Relaxed structures from a DFT study of an Al vacancy near the interface of Al2O3 on Al0.25Ga0.75N(0001)

They can include metastable forms and reference structures, such as a clean host or a free molecule. Learned potentials proposed many of the starting structures, and made any amorphous part.

A periodic cell (Al70Ga56H4N75O79, charge +3), relaxed in r2SCAN:
284
Lattice="11.4785 0 0 -0.4415 11.47 0 -0.3357 -0.4538 23.5157" pbc="T T T"
N 3.512 0.895 0.031
N 5.601 3.19 0.033
N 2.543 4.015 0.106
N 10.974 4.808 0.122
N 7.876 5.499 0.081
N 0.831 10.107 0.086
N 0.371 1.697 0.193
N 8.748 2.405 0.151
N 4.738 6.306 0.214
N 6.944 8.601 0.212
N 6.555 0.167 0.335
N 1.76 7.097 0.303
N 10.067 7.85 0.321
N 3.97 9.342 0.306
N 9.138 10.943 0.309
Al 5.197 1.469 0.717
Ga 2.195 2.2 0.696
Ga 10.494 3.022 0.743
Ga 7.376 3.726 0.683
Ga 4.331 4.478 0.745
Ga 1.241 5.264 0.795
Ga 9.598 6.014 0.808
Ga 6.566 6.767 0.777
Ga 0.371 8.367 0.844
Ga 2.586 10.637 0.776
Ga 10.972 11.356 0.791
Al 8.306 0.729 0.866
Al 3.512 7.583 0.861
Ga 8.699 9.11 0.876
Al 5.69 9.844 0.883
N 5.184 1.415 2.664
N 2.152 2.194 2.684
N 10.517 2.992 2.706
N 7.407 3.74 2.69
N 4.318 4.501 2.717
N 6.536 6.806 2.743
N 8.251 0.701 2.752
N 1.242 5.317 2.756
N 9.619 6.031 2.773
N 3.41 7.578 2.777
N 0.394 8.325 2.804
N 8.738 9.11 2.807
N 5.667 9.904 2.795
N 2.565 10.679 2.786
N 10.949 11.394 2.755
Al 6.516 0.219 3.318
Al 3.452 0.981 3.3
Ga 0.368 1.729 3.326
Ga 8.741 2.492 3.344
Ga 5.646 3.215 3.302
Ga 2.55 3.996 3.326
Ga 4.774 6.278 3.331
Al 1.673 7.051 3.348
Ga 10.953 4.764 3.373
Ga 7.844 5.511 3.353
Ga 10.066 7.82 3.366
Ga 6.981 8.577 3.385
Ga 3.885 9.373 3.356
Ga 0.79 10.131 3.373
Ga 9.157 10.909 3.371
N 6.533 0.226 5.226
N 3.406 0.975 5.214
N 0.301 1.762 5.302
N 8.779 2.499 5.319
N 5.646 3.239 5.27
N 2.533 4.013 5.295
N 7.809 5.565 5.321
N 4.807 6.311 5.304
N 1.635 7.04 5.256
N 10.025 7.856 5.34
N 9.143 10.859 5.346
N 10.915 4.733 5.35
N 7.019 8.565 5.355
N 0.789 10.153 5.372
N 3.852 9.402 5.481
Ga 3.398 7.484 5.84
Ga 5.756 9.921 5.842
Al 2.518 10.744 5.785
Ga 11.326 -0.012 5.893
Ga 8.286 0.722 5.935
Ga 5.18 1.467 5.881
Ga 2.08 2.239 5.93
Al 10.489 2.992 5.946
Ga 7.409 3.756 5.909
Ga 4.316 4.504 5.884
Ga 9.592 6.044 5.925
Al 6.533 6.818 5.912
Ga 0.324 8.31 5.886
Al 8.746 9.106 5.944
Ga 1.2 5.263 5.953
Al 3.865 9.391 7.67
N 2.56 10.696 7.721
N 5.158 1.463 7.825
N 4.25 4.515 7.834
N 6.509 6.839 7.816
N 3.391 7.621 7.841
N 5.617 9.908 7.842
N -0.102 -0.005 7.915
N 8.274 0.724 7.915
N 2.023 2.264 7.907
N 10.475 2.937 7.868
N 7.42 3.727 7.868
N 1.225 5.281 7.948
N 9.597 6.055 7.882
N 0.332 8.347 7.906
N 8.749 9.127 7.863
Ga 0.793 10.161 8.052
Ga 5.615 3.249 8.434
Ga 4.73 6.317 8.395
Ga 6.476 0.228 8.508
Ga 3.394 0.997 8.511
Al 0.306 1.732 8.546
Al 8.722 2.484 8.467
Al 2.542 4.002 8.474
Ga 10.877 4.752 8.507
Ga 7.819 5.538 8.473
Ga 1.657 7.093 8.541
Ga 10.035 7.818 8.546
Ga 6.956 8.635 8.457
Ga 9.169 10.907 8.549
N 4.715 6.284 10.321
N 3.372 1.001 10.412
N 8.728 2.504 10.355
N 5.583 3.264 10.364
N 2.593 4.02 10.382
N 7.764 5.553 10.425
N 6.933 8.712 10.411
N 6.426 0.233 10.49
N 0.239 1.706 10.495
N 10.817 4.728 10.488
N 10.043 7.774 10.504
N 2.819 10.16 10.491
N 9.18 10.902 10.529
N 1.599 7.103 10.554
N 3.809 9.637 10.592
Ga 1.157 5.182 10.918
Ga 2.056 2.216 11.042
Ga 7.343 3.736 10.965
Al 4.348 4.511 10.971
Ga 6.452 6.856 10.96
Ga 8.232 0.763 11.07
Ga 5.049 1.542 11.08
Al 10.396 2.975 11.057
Ga 8.76 9.106 11.087
Al 5.812 9.993 11.134
Ga 9.476 5.999 11.215
Ga 3.36 7.212 11.211
Ga 0.208 8.177 11.419
Ga 11.191 0.069 11.454
O 0.436 10.023 11.855
H 8.254 0.696 12.609
O 4.722 4.755 12.671
O 1.134 4.932 12.74
O 6.492 7.31 12.715
O 7.242 3.326 12.775
O 5.263 9.851 12.77
O 4.603 2.038 12.922
O 1.783 2.307 12.932
O 10.33 2.946 12.87
O 3.763 7.371 12.928
O 9.055 8.845 12.918
O 8.928 6.051 13.04
O 0.12 7.694 13.239
O 2.577 11.197 13.396
O -0.172 0.179 13.453
Al 0.905 10.617 13.54
Al 0.497 3.469 13.632
Al 8.022 7.53 13.582
Al 5.561 3.414 13.699
Al 8.657 2.788 13.768
Al 5.233 8.136 13.803
Al 3.1 1.53 13.853
Al 0.824 6.22 13.913
Al 4.192 10.64 13.942
Al 3.996 5.716 14.053
Al 10.367 8.792 14.285
O 11.03 5.247 14.631
O 8.581 1.199 14.652
O 2.366 6.102 14.754
O 6.932 8.445 14.776
Al 10.149 0.329 14.898
O 5.187 0.517 14.91
O 4.332 4.1 14.94
Al 9.262 5.6 14.853
O 4.254 9.247 14.947
O 5.085 6.731 14.985
O 0.523 9.615 14.967
O 6.612 2.843 15.104
O 8.974 3.855 15.075
O 9.544 7.448 15.113
O 9.362 10.093 15.168
O 0.939 3.34 15.319
Al 6.865 1.053 15.448
O 7.493 5.763 15.526
O 2.621 1.189 15.551
Al 7.879 9.476 15.896
Al 6.483 7.138 16.093
O 10.905 1.19 16.249
Al 7.478 4.027 16.227
Al -0.096 4.682 16.328
O 6.946 10.879 16.265
Al 4.353 0.906 16.548
Al 1.124 1.965 16.498
Al 2.298 6.409 16.5
Al 4.403 4.066 16.692
O 2.438 8.178 16.664
Al 4.006 9.061 16.666
Al 0.935 9.184 16.734
O 9.683 5.587 16.936
O 0.665 6.142 16.867
O 7.933 8.105 17.033
O 6.113 1.344 17.101
Al 9.606 7.386 17.078
O 10.781 8.783 17.237
O 3.866 2.496 17.287
O 5.275 7.925 17.262
O 6.016 4.48 17.355
O 3.277 5.265 17.405
O 3.933 10.719 17.351
O -0.062 3.331 17.487
Al 9.907 2.157 17.59
O 8.589 3.41 17.592
Al 7.177 0.226 17.846
O 8.781 0.811 18.13
O 1.63 1.41 18.168
O 1.564 9.846 18.316
Al 9.103 4.866 18.549
O 9.816 7.266 18.92
Al 3.335 2.306 18.983
Al 5.074 7.59 18.992
Al 10.319 9.171 18.981
Al 1.552 -0.079 19.142
O 5.976 10.72 19.101
O -0.593 10.908 19.139
Al 5.927 4.562 19.182
O 3.754 8.77 19.236
O 10.55 2.001 19.312
Al 0.305 3.292 19.316
O 2.131 3.658 19.304
Al 2.925 5.29 19.304
O 1.694 6.617 19.34
O 8.729 9.979 19.272
Al 4.159 10.604 19.27
O 4.675 5.936 19.416
Al 9.866 0.341 19.481
O 3.499 0.543 19.534
O 10.69 4.808 19.459
Al 1.962 8.416 19.537
O 4.842 3.21 19.641
O 7.624 5.015 19.587
Al -0.165 6.576 19.684
Al 7.147 9.583 19.746
O 6.517 8 19.828
O 0.183 8.483 19.997
O 1.621 -0.343 21.024
O 9.279 0.536 21.204
O 6.747 1.993 21.223
O 0.52 3.435 21.221
O 3.024 5.092 21.225
O 4.046 10.53 21.236
O 3.401 2.215 21.428
O 5.844 4.709 21.43
O 10.842 6.266 21.444
O 2.098 8.601 21.373
Al 3.223 0.38 21.549
Al 5.265 2.855 21.465
O 8.976 3.752 21.486
Al 7.645 5.043 21.541
O 7.248 9.675 21.518
O 8.041 6.839 21.614
O 4.846 7.586 21.626
Al 0.504 9.516 21.634
Al 2.229 3.568 21.723
Al 10.624 4.448 21.72
O 10.055 9.201 21.652
Al 8.363 2.035 21.769
Al 4.49 5.836 21.843
Al 6.648 7.994 21.775
Al 9.659 7.457 21.998
Al 3.702 8.937 21.952
Al 8.773 10.407 21.992
H 0.028 1.23 22.686
H 6.244 -0.33 22.824
H 1.411 6.668 22.796

A periodic cell (Al70Ga56H4N75O79, charge +1, net moment 2 μB), relaxed in r2SCAN:
284
Lattice="11.4785 0 0 -0.4415 11.47 0 -0.3357 -0.4538 23.5157" pbc="T T T"
N 3.519 0.899 0.017
N 5.605 3.191 0.032
N 2.548 4.014 0.11
N 10.98 4.807 0.121
N 7.881 5.499 0.079
N 0.831 10.106 0.071
N 0.377 1.694 0.2
N 8.754 2.403 0.155
N 4.745 6.304 0.2
N 6.952 8.599 0.197
N 6.562 0.173 0.32
N 1.76 7.096 0.286
N 10.072 7.85 0.318
N 3.976 9.343 0.283
N 9.141 10.941 0.309
Al 5.2 1.466 0.724
Ga 2.204 2.195 0.71
Ga 7.381 3.727 0.692
Ga 10.502 3.021 0.754
Ga 4.338 4.481 0.753
Ga 1.247 5.267 0.805
Ga 9.604 6.014 0.815
Ga 6.568 6.769 0.783
Al 3.514 7.581 0.846
Ga 2.589 10.638 0.766
Ga 10.978 11.35 0.802
Al 8.309 0.726 0.877
Ga 0.379 8.368 0.851
Ga 8.701 9.107 0.886
Al 5.698 9.845 0.869
N 5.188 1.407 2.667
N 2.162 2.186 2.692
N 10.524 2.987 2.711
N 7.412 3.737 2.69
N 4.325 4.501 2.717
N 6.539 6.808 2.742
N 3.412 7.567 2.738
N 2.565 10.682 2.738
N 8.256 0.695 2.759
N 1.248 5.317 2.76
N 9.626 6.03 2.773
N 0.405 8.325 2.804
N 8.742 9.106 2.811
N 5.682 9.904 2.756
N 10.959 11.385 2.759
Al 6.518 0.199 3.336
Al 3.456 0.957 3.321
Ga 0.376 1.719 3.343
Ga 5.649 3.208 3.312
Ga 2.558 3.991 3.337
Ga 4.768 6.289 3.346
Ga 3.89 9.371 3.334
Ga 8.745 2.486 3.357
Ga 10.961 4.762 3.385
Ga 7.845 5.513 3.36
Al 1.693 7.055 3.364
Ga 10.076 7.822 3.38
Ga 6.973 8.588 3.403
Ga 0.819 10.132 3.396
Ga 9.168 10.904 3.389
N 6.53 0.194 5.239
N 3.412 0.93 5.235
N 0.307 1.747 5.311
N 8.782 2.488 5.323
N 5.647 3.231 5.269
N 2.538 3.996 5.293
N 7.814 5.56 5.319
N 4.8 6.323 5.309
N 1.661 7.047 5.267
N 10.033 7.856 5.345
N 3.858 9.393 5.295
N 10.924 4.726 5.352
N 7.006 8.572 5.363
N 0.83 10.148 5.384
N 9.165 10.853 5.355
Ga 11.361 -0.038 5.922
Ga 8.28 0.699 5.942
Ga 5.184 1.45 5.894
Ga 2.096 2.212 5.943
Ga 7.41 3.749 5.917
Ga 4.318 4.512 5.885
Ga 9.601 6.042 5.931
Al 6.532 6.819 5.912
Ga 3.426 7.579 5.89
Ga 0.343 8.314 5.907
Ga 5.658 9.883 5.897
Al 2.595 10.669 5.865
Al 10.496 2.981 5.955
Ga 1.22 5.268 5.955
Al 8.739 9.103 5.951
N 5.163 1.454 7.83
N 4.252 4.496 7.825
N 6.522 6.827 7.807
N 3.404 7.618 7.846
N 2.62 10.639 7.784
N -0.074 -0.028 7.94
N 8.281 0.715 7.915
N 2.026 2.248 7.907
N 10.476 2.927 7.872
N 7.423 3.72 7.868
N 1.229 5.266 7.936
N 9.606 6.05 7.882
N 0.342 8.343 7.914
N 8.758 9.124 7.863
N 5.601 9.885 7.856
Ga 0.845 10.147 8.147
Ga 5.613 3.235 8.447
Ga 4.737 6.297 8.393
Al 3.879 9.356 8.358
Ga 6.477 0.211 8.516
Al 8.72 2.475 8.475
Al 2.545 3.989 8.477
Ga 10.888 4.747 8.511
Ga 7.825 5.533 8.475
Ga 6.963 8.629 8.458
Ga 3.4 0.974 8.56
Al 0.314 1.723 8.556
Ga 1.667 7.075 8.551
Ga 10.046 7.819 8.552
Ga 9.177 10.903 8.557
N 4.733 6.254 10.303
N 3.906 9.257 10.3
N 3.356 1.054 10.427
N 8.716 2.498 10.36
N 5.586 3.272 10.373
N 2.585 4.043 10.376
N 7.783 5.554 10.425
N 6.924 8.71 10.404
N 6.4 0.211 10.491
N 0.228 1.722 10.501
N 10.825 4.736 10.488
N 1.617 7.085 10.547
N 10.051 7.796 10.505
N 9.16 10.914 10.532
N 2.739 9.79 10.67
Ga 1.18 5.216 10.917
Ga 6.447 6.854 10.93
Ga 2.064 2.243 11.027
Al 10.386 2.987 11.046
Ga 7.339 3.742 10.965
Al 4.341 4.536 10.961
Al 5.601 9.923 11.027
Ga 8.183 0.741 11.071
Ga 5.027 1.537 11.068
Ga 3.449 7.43 11.087
Ga 8.729 9.115 11.073
Ga 9.491 6.02 11.201
Ga 0.259 8.203 11.381
Ga 11.165 0.093 11.454
O 0.323 10.035 11.91
H 8.259 0.74 12.611
O 4.718 4.745 12.666
O 1.11 4.928 12.74
O 6.469 7.296 12.698
O 5.23 9.84 12.742
O 7.242 3.349 12.786
O 4.606 2.037 12.944
O 1.783 2.325 12.931
O 10.323 2.967 12.867
O 3.758 7.335 12.878
O 9.031 8.854 12.911
O 8.924 6.075 13.039
O 0.111 7.703 13.215
O 2.99 -0.25 13.427
O -0.172 0.247 13.48
Al 7.988 7.546 13.543
Al 0.883 10.642 13.535
Al 0.502 3.458 13.609
Al 5.546 3.428 13.691
Al 5.189 8.146 13.745
Al 3.093 1.542 13.842
Al 8.662 2.805 13.754
Al 0.817 6.234 13.883
Al 4.177 10.646 13.899
Al 3.976 5.753 13.999
Al 10.359 8.792 14.242
O 8.58 1.228 14.671
O 11.024 5.305 14.655
Al 9.255 5.632 14.834
O 2.345 6.117 14.751
O 6.922 8.454 14.757
Al 10.145 0.347 14.897
O 5.189 0.5 14.91
O 4.318 4.131 14.934
O 4.223 9.256 14.922
O 5.063 6.753 14.966
O 0.514 9.627 14.963
O 6.589 2.857 15.115
O 8.968 3.882 15.064
O 9.548 7.473 15.127
O 9.364 10.107 15.147
O 0.899 3.346 15.31
Al 6.856 1.064 15.437
O 7.484 5.781 15.529
O 2.62 1.225 15.557
Al 7.881 9.481 15.865
Al 6.461 7.158 16.056
Al 7.476 4.043 16.214
O 10.897 1.19 16.268
Al -0.11 4.695 16.324
O 6.956 10.886 16.254
Al 4.349 0.913 16.531
Al 1.114 1.977 16.49
Al 2.288 6.407 16.492
Al 3.993 9.066 16.634
Al 4.406 4.082 16.676
O 2.424 8.179 16.667
Al 0.925 9.197 16.719
O 9.672 5.604 16.949
O 0.677 6.112 16.933
O 7.921 8.13 17.028
O 6.109 1.34 17.099
Al 9.59 7.405 17.07
O 5.262 7.937 17.248
O 10.78 8.792 17.244
O 3.878 2.51 17.286
O 3.925 10.719 17.342
O 6.017 4.487 17.356
O 3.286 5.28 17.405
O -0.072 3.337 17.486
Al 9.902 2.161 17.59
O 8.587 3.415 17.583
Al 7.178 0.222 17.831
O 8.773 0.82 18.141
O 1.624 1.423 18.166
O 1.561 9.857 18.309
Al 9.1 4.869 18.543
O 9.811 7.282 18.923
Al 3.34 2.316 18.974
Al 5.073 7.595 18.975
Al 10.319 9.177 18.981
Al 1.552 -0.069 19.138
O 5.975 10.717 19.088
O -0.593 10.917 19.144
Al 5.929 4.565 19.177
O 3.753 8.774 19.237
O 10.548 2.008 19.315
Al 0.307 3.298 19.307
O 2.133 3.667 19.29
Al 2.926 5.297 19.295
O 8.73 9.988 19.27
Al 4.155 10.607 19.251
O 4.679 5.941 19.416
O 1.7 6.625 19.359
Al 9.864 0.347 19.483
O 3.5 0.551 19.524
O 10.686 4.811 19.46
Al 1.962 8.425 19.529
O 4.848 3.212 19.643
O 7.627 5.012 19.588
Al -0.165 6.58 19.67
Al 7.148 9.582 19.733
O 6.519 7.998 19.814
O 0.186 8.491 19.992
O 1.624 -0.335 21.019
O 9.28 0.537 21.208
O 6.753 1.997 21.224
O 0.528 3.442 21.215
O 3.031 5.089 21.22
O 4.049 10.537 21.221
O 3.403 2.221 21.421
O 5.85 4.71 21.427
O 10.846 6.27 21.437
O 2.102 8.613 21.363
Al 3.227 0.385 21.547
Al 5.27 2.859 21.469
O 8.982 3.752 21.488
Al 7.649 5.042 21.545
O 7.249 9.675 21.506
O 8.046 6.838 21.605
O 4.851 7.588 21.614
O 10.051 9.201 21.642
Al 0.506 9.52 21.63
Al 2.234 3.571 21.731
Al 10.63 4.452 21.72
Al 8.368 2.037 21.778
Al 4.496 5.838 21.836
Al 6.653 7.993 21.769
Al 3.708 8.942 21.938
Al 9.664 7.458 21.997
Al 8.771 10.406 21.994
H 0.037 1.225 22.693
H 6.253 -0.309 22.81
H 1.395 6.662 22.78

A periodic cell (Al70Ga56H4N75O79, charge -1, net moment 2 μB), relaxed in r2SCAN:
284
Lattice="11.4785 0 0 -0.4415 11.47 0 -0.3357 -0.4538 23.5157" pbc="T T T"
N 3.505 0.898 0.009
N 5.596 3.189 0.04
N 2.544 4.009 0.118
N 10.963 4.811 0.097
N 7.866 5.506 0.08
N 0.812 10.105 0.054
N 0.366 1.692 0.185
N 8.739 2.405 0.155
N 4.73 6.303 0.192
N 6.933 8.604 0.19
N 6.545 0.171 0.312
N 1.748 7.091 0.27
N 10.052 7.861 0.337
N 3.958 9.341 0.256
N 9.122 10.937 0.317
Al 5.184 1.464 0.72
Ga 2.192 2.188 0.709
Ga 10.491 3.023 0.735
Ga 7.369 3.728 0.689
Ga 2.574 10.634 0.749
Ga 4.332 4.479 0.755
Ga 1.229 5.26 0.789
Ga 9.594 6.01 0.806
Ga 6.553 6.77 0.776
Al 3.499 7.579 0.831
Ga 0.369 8.363 0.841
Ga 10.963 11.349 0.794
Al 8.292 0.727 0.874
Ga 8.676 9.107 0.895
Al 5.674 9.843 0.857
N 5.172 1.387 2.661
N 2.153 2.161 2.685
N 10.516 2.966 2.692
N 7.4 3.719 2.683
N 4.317 4.482 2.714
N 1.239 5.294 2.743
N 6.526 6.79 2.729
N 3.4 7.55 2.719
N 5.662 9.886 2.74
N 2.552 10.662 2.711
N 10.947 11.366 2.739
N 8.239 0.677 2.751
N 9.615 6.006 2.76
N 0.396 8.3 2.782
N 8.724 9.087 2.81
Al 6.502 0.177 3.329
Al 3.442 0.925 3.322
Ga 0.364 1.693 3.34
Ga 8.737 2.467 3.346
Ga 5.638 3.185 3.311
Ga 2.547 3.967 3.328
Ga 4.754 6.271 3.338
Ga 3.869 9.354 3.33
Ga 10.951 4.738 3.372
Ga 7.834 5.493 3.351
Al 1.682 7.032 3.353
Ga 10.068 7.799 3.369
Ga 6.952 8.569 3.395
Ga 0.808 10.108 3.382
Ga 9.16 10.885 3.384
N 6.516 0.157 5.223
N 3.399 0.874 5.234
N 1.655 7.004 5.243
N 0.302 1.702 5.295
N 8.776 2.453 5.303
N 5.639 3.188 5.266
N 2.535 3.951 5.279
N 10.918 4.681 5.33
N 7.804 5.519 5.303
N 4.792 6.284 5.292
N 10.024 7.812 5.318
N 6.984 8.533 5.343
N 3.836 9.361 5.28
N 0.819 10.102 5.328
N 9.158 10.815 5.334
Ga 11.375 -0.103 5.935
Ga 8.273 0.659 5.921
Ga 5.169 1.402 5.893
Ga 2.09 2.164 5.934
Al 10.493 2.934 5.941
Ga 7.406 3.707 5.913
Ga 4.312 4.475 5.88
Ga 1.214 5.227 5.939
Ga 9.597 5.999 5.915
Al 6.523 6.777 5.901
Ga 3.417 7.545 5.88
Ga 0.34 8.29 5.908
Al 8.726 9.058 5.919
Ga 5.633 9.845 5.893
Al 2.549 10.609 5.9
N 5.153 1.398 7.83
N 4.255 4.447 7.816
N 6.519 6.767 7.786
N 3.408 7.566 7.817
N 0.335 8.258 7.847
N 8.74 9.056 7.813
N 5.583 9.839 7.832
N 2.568 10.565 7.8
N -0.079 -0.087 7.885
N 8.267 0.671 7.88
N 2.036 2.183 7.897
N 10.475 2.869 7.852
N 7.424 3.662 7.862
N 1.233 5.186 7.909
N 9.6 5.972 7.857
Ga 5.613 3.182 8.438
Ga 4.734 6.258 8.393
Ga 6.946 8.576 8.434
Al 3.849 9.316 8.403
Ga 0.813 10.053 8.446
Ga 6.481 0.152 8.507
Ga 3.389 0.875 8.535
Al 0.311 1.648 8.517
Al 8.727 2.413 8.47
Al 2.552 3.923 8.463
Ga 10.892 4.682 8.506
Ga 7.821 5.48 8.472
Ga 1.668 7.008 8.501
Ga 10.047 7.753 8.495
Ga 9.174 10.844 8.482
N 4.739 6.215 10.298
N 4.027 9.134 10.253
N 0.593 9.899 10.341
N 3.382 0.96 10.43
N 8.744 2.422 10.358
N 5.598 3.215 10.364
N 2.614 3.947 10.363
N 7.787 5.485 10.421
N 10.031 7.699 10.442
N 6.923 8.638 10.369
N 9.165 10.831 10.427
N 6.437 0.154 10.479
N 0.257 1.628 10.465
N 10.849 4.647 10.482
N 1.665 6.967 10.477
Ga 1.211 5.141 10.906
Ga 6.456 6.801 10.944
Ga 2.059 2.165 11.013
Al 10.426 2.881 11.049
Ga 7.367 3.669 10.956
Al 4.358 4.497 10.954
Ga 3.457 7.475 11.048
Ga 8.723 9.047 10.99
Al 5.59 9.858 11.002
Ga 8.25 0.641 11.072
Ga 5.082 1.471 11.053
Ga -0.541 11.244 11.118
Ga 9.508 5.956 11.186
Ga 0.309 8.164 11.161
H 8.314 0.616 12.61
O 4.769 4.727 12.65
O 1.151 4.916 12.738
O 6.505 7.261 12.713
O 5.255 9.815 12.731
O 7.297 3.317 12.789
O 3.797 7.305 12.846
O 8.962 8.853 12.813
O -0.303 10.454 12.845
O 4.685 2.022 12.919
O 1.827 2.33 12.918
O 10.384 2.924 12.876
O 8.964 6.055 13.018
O 0.183 7.763 13.03
O 3.027 -0.245 13.424
Al 0.542 3.453 13.643
Al 8.039 7.547 13.552
Al 5.602 3.43 13.689
Al 5.212 8.148 13.717
Al 3.174 1.558 13.781
Al 8.735 2.834 13.77
Al 0.847 6.304 13.803
Al 10.437 9.01 13.945
Al 4.222 10.645 13.887
Al 4.008 5.768 13.967
Al 0.927 10.888 14.043
O -0.385 5.359 14.636
O 8.643 1.276 14.676
O 2.365 6.145 14.718
O 6.932 8.516 14.739
O 0.422 0.698 14.795
Al 9.327 5.689 14.818
O 5.353 0.448 14.886
O 4.338 4.146 14.907
O 4.22 9.249 14.907
O 5.079 6.773 14.967
O 9.593 7.597 14.992
O 6.624 2.903 15.143
O 9.004 3.937 15.067
O 0.673 9.506 15.103
O 9.432 10.191 15.073
Al 10.163 0.448 15.242
O 0.829 3.315 15.383
Al 6.95 1.095 15.454
O 2.848 1.258 15.497
O 7.518 5.856 15.484
Al 7.965 9.525 15.803
Al 6.488 7.218 16.031
Al 7.508 4.136 16.211
Al 1.003 1.718 16.272
Al -0.093 4.726 16.333
O 7.168 10.971 16.351
Al 4.415 0.935 16.475
Al 2.319 6.399 16.461
Al 4.423 4.096 16.648
Al 4.021 9.076 16.616
O 10.592 1.298 16.691
O 9.703 5.703 16.842
O 2.504 8.138 16.771
Al 0.962 9.095 16.787
O 0.702 6.171 16.917
Al 9.632 7.478 16.946
O 7.972 8.177 16.978
O 6.141 1.344 17.085
O 3.963 2.527 17.281
O 6.013 4.571 17.329
O 5.308 7.978 17.253
O 10.778 8.81 17.308
O 3.932 10.729 17.326
O 3.284 5.266 17.399
O -0.22 3.543 17.619
O 8.53 3.648 17.671
Al 9.795 2.386 17.831
Al 7.199 0.284 17.904
O 1.617 1.331 17.961
O 1.564 9.834 18.357
O 8.616 1.063 18.474
Al 9.115 5.182 18.563
Al 3.365 2.331 18.912
O 9.754 7.15 18.886
Al 5.077 7.609 18.968
Al 10.285 9.225 18.99
Al 1.539 -0.044 19.084
Al 5.941 4.596 19.144
O 5.938 10.734 19.095
O 8.699 10.027 19.234
Al 4.12 10.62 19.225
O -0.61 10.938 19.182
Al 0.303 3.388 19.332
O 2.14 3.633 19.271
Al 2.926 5.286 19.281
O 3.758 8.775 19.271
O 4.672 5.958 19.413
O 1.686 6.61 19.392
Al 9.88 0.422 19.537
O 3.457 0.582 19.504
O 10.611 2.063 19.461
Al 1.957 8.413 19.529
O 4.861 3.237 19.636
O 10.637 4.865 19.611
O 7.593 5.128 19.619
Al -0.174 6.611 19.719
Al 7.124 9.616 19.729
O 6.517 8.022 19.818
O 0.136 8.473 19.973
O 1.607 -0.315 21.009
O 6.733 1.984 21.242
O 0.557 3.519 21.236
O 3.037 5.083 21.209
O 4.017 10.558 21.205
O 9.295 0.55 21.263
O 3.42 2.232 21.44
O 2.068 8.626 21.35
Al 3.205 0.403 21.536
Al 5.263 2.87 21.463
O 8.947 3.77 21.499
O 5.837 4.712 21.454
Al 7.629 5.067 21.541
O 10.86 6.341 21.497
O 7.234 9.698 21.503
O 8.039 6.867 21.625
O 4.839 7.596 21.612
O 10.027 9.224 21.628
Al 0.486 9.546 21.616
Al 2.247 3.577 21.746
Al 10.608 4.493 21.668
Al 8.353 2.051 21.776
Al 4.491 5.843 21.828
Al 6.64 8.011 21.762
Al 3.687 8.952 21.908
Al 9.646 7.49 22.026
Al 8.751 10.421 22.009
H 0.028 1.221 22.678
H 6.237 -0.302 22.801
H 1.369 6.655 22.765
